Simulation summary

Formula  Space group  Theory  Formation energy [eV/atom]  experiment
K$_2$MgSiS$_4$  No. 82  HSEsol  -1.29  -
Cs$_3$LuCl$_6$  No. 87  DFT-r2SCAN  -2.45  -
BaLaNiRuO$_6$  No. 82  DFT-r2SCAN  -2.28  -
Cs2InCl5  P4/mmm  r2SCAN+rVV10  -1.97  -
CsNb$_4$O$_6$  No. 123  DFT-r2SCAN  -2.41  -
Mg$_2$MnO$_3$  No. 13  r2SCAN+U  -2.67  -
WCl6  Cm  r2SCAN+D4  -0.98  WCl6 (R-3): formation enthalpy -602.5 kJ/mol (298 K)
Cr$_5$Ga$_3$  No. 140  DFT-r2SCAN  -0.08  -